Computed values

When a (11-20)-oriented surface of trigonal ordered Cd0.5Mg0.5S (space group P3m1) (4.1 Å film) is calculated with LDA (remark: doubtful: it includes the strain energy of another functional's geometry), the E_surf is 0.6 J m⁻².
When a two-dimensional crystal of HfSnS2Se2 is calculated with WC, the E_vac − E_F is 6.2 eV.
When trigonal Mn9AgIr2N3 (space group P-3m1) is calculated with PBEsol, the total magnetic moment per atom is 1.8 μB per atom.
When a (0001)-oriented surface of rhombohedral ordered W0.8Mo0.2 (space group R-3m) (18.2 Å film) is calculated with PBE (remark: doubtful: it includes the strain energy of another functional's geometry), the E_surf is 3.5 J m⁻².
When Al at the Si position (next to 2 Ge, 3 Mo, 3 Si and 2 W) in monoclinic W2MoGe2Si4 (space group Cm) (1 in 12) is calculated with PBEsol, the a-axis lattice constant is 8.605 angstrom, the cell parameter along the b axis is 3.233 angstrom, the lattice parameter c is 9.714 angstrom, the average nearest-neighbor distance at the 10-coordinate dopant site is 2.652 angstrom and the atomic volume change ΔΩ/Ω_0 is 0.532 %.
We ran PBEsol on Sn5GeN8 (space group Pm) (remark: doubtful: the gap is so narrow that the bands may be inverted) and found that its CBM effective mass is 0.11 m0.
We ran SevenNet-l3i5 (machine-learned potential) on a neutral Ge vacancy (next to 2 Ge and 2 Si) in orthorhombic Si3Ge2Sn (space group Imm2) (30-atom cell, from the pure elements) and found that its ΔE_f is 1.1 eV.
We ran optB88-vdW on a (110)-oriented surface of tetragonal ordered K0.5Na0.5H (space group P4/mmm) (7.7 Å film) and found that its E_surf is 0.2 J m⁻².
We ran r²SCAN on a (110)-oriented surface of tetragonal rutile stannic oxide (6.8 Å film) and found that its electron affinity is 6.5 eV. As measured, SnO2 (P42/mnm) has an electron affinity of 4.8 eV.
When a (11-20)-oriented surface of trigonal BaGa4Sn (space group P3m1) (4.8 Å film) is calculated with LDA, the calculated VBM–CBM gap is 0.0 eV.
When the (110) surface of zinc-blende InP (space group F-43m) (4.2 Å film) is calculated with PBE0@PBE, the valence band maximum below the vacuum level is 6.2 eV. Experimentally, it has an ionisation energy of 5.69 eV (zincblende, (110) face, 300 K, photoemission).
We ran HSE03 on a two-dimensional crystal of ordered HfSe0.5S1.5 and found that its calculated VBM–CBM gap is 1.5 eV.